Simulation summary

Crystal  Symmetry  System  Functional  Remark  Result
Sc-Mn-Ir compound ScMnIr$_4$  F$\bar{4}$3m  constrained to the ScMnNi$_4$ lattice  DFT-r2SCAN  -  theoretical energy gap 0.00 eV
LaScPd$_2$InGa  P2/m  -  DFT-PBEsol  -  near-Fermi-level density of states (DOS, window half-width ≈ 0.4 eV) 0.685 states/eV per atom
SbAs$_3$Te$_6$  P2$_1$/m  +2.4% isotropic strain within the (001) plane  DFT-PBEsol  doubtful: it relaxed to a cell whose proportions differ from the given one's by over 8%  electron effective mass 0.11 m0
Ti-V-Cr compound TiV$_4$Cr  F$\bar{4}$3m  -  DFT-HSE06  without LO-TO splitting  highest Γ-point phonon frequency 384 cm^-1
Hf-Ni-Ga compound HfNiGa  P$\bar{6}$2m  +1% [0001] uniaxial strain  DFT-PBEsol  -  near-Fermi-level density of states (DOS, window half-width ≈ 0.2 eV) 0.358 states/eV per atom
ordered Rb$_{1.5}$Li$_{0.5}$AgBi  Pm  -  PET-OMat-S (machine-learned potential)  -  lowest ω$_{opt}$(Γ) (< 0 if imaginary) 34.76 cm^-1
ZrI$_2$ (zirconium diiodide)  P$\bar{3}$m1  -  r2SCAN+D3(BJ)  -  near-Fermi-level density of states (DOS, window half-width ≈ 0.2 eV) 0.573 states/eV per atom; Fermi-surface average of v$_F$ 3.310 10⁵ m/s; ΔE (vs. R3m phase) 138.1 meV atom⁻¹
Y-Pd-Al compound YPdAl$_5$  P4/mmm  +0.5% [100] uniaxial strain  HISS+SOC  -  near-Fermi-level density of states (DOS, window half-width ≈ 0.2 eV) 0.258 states/eV per atom